Ag3Br2Cl2(1 0 0) surface (#2), d_slab = 7.8 Å / vdW-DF2 (remark: doubtful: the gap is so narrow that the bands may be crossed or inverted) / calculated minimum direct energy gap 0.132 eV
Ba2Pt2In (C2/c), (010) surface, 6.2 Å film / PBEsol / E_vac − EF 2.52 eV